1. Ca₂InO₃Cl [P4/nmm]: MACE-MPA-0+D3(BJ) (machine-learned potential) (remark: without LO-TO splitting) top optical phonon 680 cm-1
2. Ti₂CoAl₃ [R3̄m], under an applied pressure of 4 GPa: SevenNet-l3i5 (machine-learned potential) (remark: without LO-TO splitting) top optical phonon 616 cm-1